{"formula": "Fe4Pt5Ag", "sg": "P4/mmm", "xc": "r2SCAN meta-GGA", "bulk modulus [GPa]": 201}
{"formula": "Sr5Al2F16", "sg": "Ccce", "xc": "r²SCAN shifted to the HSE06 gap", "onset of direct absorption at 1 per μm [eV]": 9.46, "calculated onset above band gap [eV]": 0.17, "onset of direct absorption at 10 per μm [eV]": 10.35, "direct absorption at 589 nm [per μm]": 0.00, "efficiency of an ideal solar cell 0.5 μm thick by direct absorption [%]": 0.0}
{"formula": "Cu3(CO3)2(OH)2", "sg": "P21/c", "xc": "r²SCAN+U", "electrons per atom (filled shells, O 2p)": 4.9, "band centre from the valence band top (filled shells, O 2p) [eV]": -3.85}
{"formula": "KCaCd2F8", "sg": "Pmmm", "xc": "r2SCAN meta-GGA", "energy above hull [meV/atom]": 50, "cohesive energy [eV/atom]": 3.78, "density [g/cm³]": 4.40}
{"formula": "Ba2MgRh4Sn3", "sg": "P-4m2", "xc": "r2SCAN meta-GGA", "mean Bader basin volume (Ba) [Å³]": 25.3, "mean Bader basin volume (Mg) [Å³]": 7.0, "mean Bader basin volume (Rh) [Å³]": 25.6, "mean Bader basin volume (Sn) [Å³]": 23.1}
{"formula": "CsCuScTe3", "sg": "P21/m", "xc": "r²SCAN+rVV10", "electrons per atom (filled shells, Te 5s)": 1.8, "band centre from the Fermi level (filled shells, Te 5s) [eV]": -10.65, "electrons per atom (filled shells, Te 5p)": 4.7, "band centre from the Fermi level (filled shells, Te 5p) [eV]": -2.05}
{"formula": "NaSr3RuO6", "sg": "R-3c", "xc": "r2SCAN meta-GGA", "electron density of states mass [m_e]": 14, "effective density of conduction states at 300 K [per cm³]": 1.4e+21, "distance to the next conduction band of its spin [eV]": 0.00, "hole mass [m_e]": 7.0, "hole density of states mass [m_e]": 16, "effective density of valence states at 300 K [per cm³]": 1.6e+21}
{"formula": "Na5SnP3", "sg": "P21/c", "xc": "r2SCAN meta-GGA", "bulk modulus [GPa]": 32}
{"formula": "TaAl2", "sg": "Pnma", "xc": "r2SCAN meta-GGA", "nearest neighbours (Al–Al) [Å]": 2.65, "nearest neighbours (Ta–Al) [Å]": 2.70}
{"formula": "Ca3PbTi4O12", "sg": "Pm", "xc": "r2SCAN meta-GGA", "field gradient Vzz (Pb) [×10²¹ V/m²]": 11.6, "field gradient's asymmetry (Pb)": 0.62}
{"formula": "Ba3Ta2Se8", "sg": "P2", "xc": "r²SCAN+SOC", "valence spin splitting [meV]": 0.00, "valence spin splitting coefficient α [eV Å]": 0.08, "conduction spin splitting [meV]": 6, "conduction spin splitting coefficient α [eV Å]": 0.22}
{"formula": "FeAlW2O8", "sg": "P-1", "xc": "r²SCAN+U", "nearest neighbours (W–O) [Å]": 1.83, "nearest neighbours (Al–O) [Å]": 1.88, "nearest neighbours (Fe–O) [Å]": 1.94}
{"formula": "ScGeTe4", "sg": "Cmc21", "xc": "r²SCAN+rVV10", "field gradient Vzz (Sc) [×10²¹ V/m²]": -0.89, "field gradient's asymmetry (Sc)": 0.08, "quadrupole coupling size (Sc) [MHz]": 4.72, "highest NQR line (Sc) [MHz]": 1.01, "field gradient Vzz (Ge) [×10²¹ V/m²]": -5.66, "field gradient's asymmetry (Ge)": 0.08}
{"formula": "C18H30N4O8S2", "sg": "P-1", "xc": "r²SCAN+rVV10 shifted to the HSE06 gap", "onset of direct absorption at 1 per μm [eV]": 4.33, "calculated onset above band gap [eV]": 0.09, "onset of direct absorption at 10 per μm [eV]": 4.53, "direct absorption at 589 nm [per μm]": 0.00, "efficiency of an ideal solar cell 0.5 μm thick by direct absorption [%]": 0.0}
{"formula": "SrMgPdSn2", "sg": "P4/nmm", "xc": "r2SCAN meta-GGA", "electrons per atom (filled shells, Pd 4d)": 9.4, "band centre from the Fermi level (filled shells, Pd 4d) [eV]": -3.34, "electrons per atom (filled shells, Sn 5s)": 1.6, "band centre from the Fermi level (filled shells, Sn 5s) [eV]": -7.29, "electrons per atom (filled shells, Sn 5p)": 3.4, "band centre from the Fermi level (filled shells, Sn 5p) [eV]": -2.27}
{"formula": "FeCoAl2", "sg": "Pmma", "xc": "r2SCAN meta-GGA", "remark": "metallic, and in good metals electrons carry most of the heat", "bulk over shear modulus": 1.42, "longitudinal sound speed [km/s]": 6.71, "transverse sound speed [km/s]": 4.05, "mean sound speed [km/s]": 4.48, "Debye temperature [K]": 585, "minimum lattice thermal conductivity [W/(m K)]": 1.6}
{"formula": "BaFeGa3", "sg": "Pm-3m", "xc": "r2SCAN meta-GGA", "calculated band gap [eV]": 0.0}
{"formula": "NaLaPd2In4", "sg": "Amm2", "xc": "r2SCAN meta-GGA", "nearest neighbours (Pd–In) [Å]": 2.73, "nearest neighbours (Na–Pd) [Å]": 2.87, "nearest neighbours (La–Pd) [Å]": 2.89}
{"formula": "RbP2IO8", "sg": "C2/m", "xc": "r²SCAN shifted to the HSE06 gap+SOC", "refractive index at 589 nm (at 31° from a)": 1.90, "refractive index at 589 nm (along b)": 2.02, "refractive index at 589 nm (at 25° from c)": 2.04}
{"formula": "TiNi4Cu", "sg": "F-43m", "xc": "r2SCAN meta-GGA", "volume [Å³ per atom]": 12}
{"formula": "CsGdCoO3", "sg": "Cmcm", "xc": "r²SCAN+U", "hole mass (along a) [m_e]": 1.4, "hole mass (along c) [m_e]": 1.4}
{"formula": "Ag6In", "sg": "R-3", "xc": "r2SCAN meta-GGA", "formation energy [eV per atom]": 0.0}
{"formula": "fergusonite YNbO4", "sg": "C2/c", "xc": "r2SCAN meta-GGA", "mean electron effective mass [electron masses]": 1.90}
{"formula": "Fe3NbV2(PO4)6", "sg": "R3", "xc": "r²SCAN+U", "shear modulus [GPa]": 62.2, "Young's modulus [GPa]": 162, "Poisson ratio": 0.30, "density [g/cm³]": 3.49, "hydrostatic bulk modulus [GPa]": 136, "universal anisotropy index": 0.06}